formula; symmetry; method; result
BaCdO5Pu; C2/c, monoclinic; r2SCAN; "distance between the nearest plutonium and oxygen atoms 1.95 Å; distance between the nearest cadmium and oxygen atoms 2.13 Å; distance between the nearest barium and oxygen atoms 2.71 Å"
I7N2NaPr4; Pna21, orthorhombic; r²SCAN+rVV10; "distance between the nearest praseodymium and nitrogen atoms 2.32 Å; distance between the nearest sodium and iodine atoms 3.02 Å; distance between the nearest praseodymium and iodine atoms 3.13 Å"
CdH5Rb3; I4/mcm, tetragonal; r2SCAN; "distance between the nearest cadmium and hydrogen atoms 1.83 Å; distance between the nearest rubidium and hydrogen atoms 2.89 Å"
Sr2YIn3; Cmmm; r2SCAN; "distance between the nearest yttrium and indium atoms 3.26 Å; distance between the nearest strontium and indium atoms 3.33 Å"
CoNbSi; Pnma, orthorhombic; r2SCAN; "distance between the nearest cobalt and silicon atoms 2.27 Å; distance between the nearest niobium and silicon atoms 2.62 Å"
Ba2Cr4GeSe10; P-1, triclinic; r²SCAN+rVV10; "distance between the nearest germanium and selenium atoms 2.34 Å; distance between the nearest chromium and selenium atoms 2.48 Å; distance between the nearest barium and selenium atoms 3.25 Å"
MgNi10P3; Fm-3m, cubic; r2SCAN; "distance between the nearest nickel and phosphorus atoms 2.14 Å; distance between the nearest magnesium and nickel atoms 2.55 Å"
Nb6Ta; I4/mmm, tetragonal; r2SCAN; "smallest niobium–niobium separation d_min 2.85 Å; distance between the nearest tantalum and niobium atoms 2.87 Å"
Mg3PtSr; P21/m, monoclinic; r2SCAN; "distance between the nearest magnesium and platinum atoms 2.65 Å; distance between the nearest strontium and platinum atoms 3.10 Å"
Hf3Ni2Pt2As4; Pm; r2SCAN; "distance between the nearest nickel and arsenic atoms 2.34 Å; distance between the nearest platinum and arsenic atoms 2.47 Å; distance between the nearest hafnium and arsenic atoms 2.61 Å; distance between the nearest hafnium and nickel atoms 2.74 Å"
AsO4Pd; Cm, monoclinic; r2SCAN; "distance between the nearest arsenic and oxygen atoms 1.73 Å; distance between the nearest palladium and oxygen atoms 1.95 Å"
Fe4PtTi; F-43m, cubic; r2SCAN; "smallest iron–iron separation d_min 2.39 Å; distance between the nearest iron and platinum atoms 2.81 Å; distance between the nearest titanium and iron atoms 2.81 Å"
AlSr2Zn2; Immm, orthorhombic; r2SCAN; "distance between the nearest zinc and aluminum atoms 2.65 Å; distance between the nearest strontium and zinc atoms 3.32 Å"
Cl6InK2Na; P21/c, monoclinic; r²SCAN+rVV10; "distance between the nearest indium and chlorine atoms 2.52 Å; distance between the nearest sodium and chlorine atoms 2.72 Å; distance between the nearest potassium and chlorine atoms 3.11 Å"
CeMoN3; Pnma, orthorhombic; r2SCAN; "distance between the nearest molybdenum and nitrogen atoms 2.01 Å; distance between the nearest cerium and nitrogen atoms 2.37 Å"
IrMg3Si3; C2/m, monoclinic; r2SCAN; "smallest silicon–silicon separation d_min 2.36 Å; distance between the nearest iridium and silicon atoms 2.39 Å; distance between the nearest magnesium and silicon atoms 2.72 Å; distance between the nearest magnesium and iridium atoms 2.76 Å"